Calculated properties

* aluminum antimonide (AlSb), H interstitial (H_i), charge +1, no free-carrier scattering, 1e20 defects/cm³: r2SCAN + T-matrix and Boltzmann transport (remark: this method missed its lab check on dopants that give free carriers; the defect's scattering is probably a little low; rough, as an atom is too loosely held to be harmonic) mean phonon-defect scattering rate from the force-constant change alone (0.5 THz) 0.020 ns⁻¹, mean phonon-defect scattering rate from the force-constant change alone (1 THz) 0.46 ns⁻¹, mean phonon-defect scattering rate from the force-constant change alone (1.5 THz) 32 ns⁻¹, mean phonon-defect scattering rate from the force-constant change alone (2 THz) 38 ns⁻¹, mean phonon-defect scattering rate from the force-constant change alone (3 THz) 16 ns⁻¹
* OH-terminated α-cristobalite SiO2(101), 4.9 single SiOH/nm², reaction O-Ge(OEt)3* + Sb(SiMe3)3 → O-Ge(OEt)2(Sb(SiMe3)2)* + SiMe3(OEt) (ligand swap with a co-reactant; following O-H* + Ge(OEt)4 → O-Ge(OEt)3* + EtOH; the grafted Ge is bonded to one O of the surface), 1.63 nm² cell: r2SCAN+rVV10 (remark: not checked against measurements) adsorption energy before reaction (negative if bound) -0.75 eV, reaction energy (from the separated reactants to the separated products) -1.08 eV, reaction energy (from the separated reactants to the separated products, at the best site found) -1.34 eV, reaction energy (from the separated reactants to the adsorbed products, before desorption) -1.91 eV, desorption energy of the gaseous product 0.83 eV
* amorphous oxide of In and Zn in the atomic ratio 5:1, O atom (bonded to 3 In at 2.04 to 2.12 Å), defect-free, quenched sample 5: r2SCAN with semicore states (remark: such values missed their lab check; a learned potential made the glass; the sign means little, as η is near 1) quadrupole coupling C_Q of ¹⁷O -4.66 MHz
* hydroxylated HfO2(-111) of the monoclinic phase, with 2.3 terminal and 2.3 bridging OH groups per nm², reaction O-H* + SiBr4 → O-SiBr3* + HBr (first ligand exchange), 1.31 nm² cell: RPBE//r2SCAN+rVV10 (remark: not checked against measurements) adsorption energy before reaction (negative if bound) 0.75 eV, reaction energy (from the separated reactants to the separated products, at the best site found) 0.08 eV, reaction energy (from the separated reactants to the adsorbed products, before desorption) 1.20 eV
* amorphous oxide of In and Zn in the atomic ratio 1:2, Zn atom (bonded to 3 O and 1 H; to 4 O without the defect; 1.76 Å from the defect) at an O vacancy with two H 4.3 Å away (charge 0; as two H on metals; the missing O was bonded to 4 In; the metals nearest to the vacant site are In at 2.2 Å, In at 2.7 Å, In at 2.7 Å, In at 2.9 Å and Zn at 3.0 Å): r²SCAN (remark: not checked against measurements; a learned potential made the glass; includes a lasting rearrangement of the glass; with the core hole its sign may differ) initial-state Zn 1s binding-energy shift (relative to its element's mean in the defect-free film) 0.06 eV, initial-state Zn 1s binding-energy shift (relative to the same atom without the defect) -0.39 eV
* aluminum nitride (AlN), Li–Be defect pair (Li_Al–Be_Al), in its lowest form at each charge: HSE (remark: the pair may not be bound; not checked against measurements) lowest principal value of the elastic dipole (positive if it expands the crystal) (charge -2, Fermi level at the valence band top) -12.0 eV, middle principal value of the elastic dipole (positive if it expands the crystal) (charge -2, Fermi level at the valence band top) 7.2 eV, highest principal value of the elastic dipole (positive if it expands the crystal) (charge -2, Fermi level at the valence band top) 8.3 eV
* titanium disilicide (TiSi2) (Cmcm, #63), B bound to the Si vacancy, the lowest of the inequivalent Si sites: r2SCAN+rVV10 on rescaled r2SCAN geometries (remark: not checked against measurements) log10 of the vacancies per host atom needed to trap half of the B (100 °C) -39.0, log10 of the vacancies per host atom needed to trap half of the B (400 °C) -22.1, log10 of the vacancies per host atom needed to trap half of the B (800 °C) -14.3
* adsorbate-free Ru(0001), band of the wag of H bonded to B and Ru (the higher in wavenumber of 2 such; one mode per cell) at the reacting site after the step BH3 → BH2* + H*, 1.0 nm² cell: r2SCAN+rVV10 (remark: not checked against measurements; the product may have lower forms) infrared intensity (per cell, field normal to the surface) 0.2 km/mol
* hydrogen-passivated Si0.5Ge0.5(100)-2×1 surface with a single H bonded to every dimer atom, etch step (*Ge)2(*SiH)Ge• + HBr(g) → (*Ge)2(*SiH)GeBr + H(g) (the dangling bond taking Br from HBr), 1.22 nm² cell: r2SCAN+rVV10 (remark: not checked against measurements; one random arrangement of the alloy) adsorption energy before reaction (negative if bound) -0.28 eV, reaction energy (from the separated reactants to the separated products) 0.59 eV, reaction energy (from the separated reactants to the adsorbed products, before desorption) 0.58 eV, desorption energy of the gaseous product 0.01 eV
* Al substituting for Mo at the coincidence interface of tetragonal MoSi2(110) with two sheets of graphene, one solute atom per 0.71 nm², matched at 4:13 surface cells, rotated by 13.9°, graphene strained by 2.1% and 1.8%: rev-vdW-DF2 (remark: the same calculation in r2SCAN missed its lab check; an idealized interface, with no sites tried inside the graphene) Rice-Wang change in the work of separation per solute atom (negative if embrittling) (solute on the MoSi2 fracture surface) -0.12 eV
* 4H-silicon carbide, Be–Be defect pair (Be_Si–Be_Si), 4H polytype, charge -1, spin 1/2, on the hexagonal site of Si and the hexagonal site of Si, about C1 symmetry, nucleus: C with 4 Si at 1.88 to 1.93 Å, 2.96 Å from the atom with the most spin: DD-PBE0 on HSE06 geometries isotropic ¹³C hyperfine coupling a 11.1 MHz, axial ¹³C hyperfine coupling b (A∥ = a + 2b) 7.15 MHz, net spin on the atom (in its Voronoi cell) 0.065 electrons
* tantalum diboride (TaB2) (P6/mmm, #191), Ga-on-Ta substitution (Ga_Ta): PBEsol on r2SCAN geometries (remark: not checked against measurements) solution energy (against bulk Ga and bulk Ta) 4.11 eV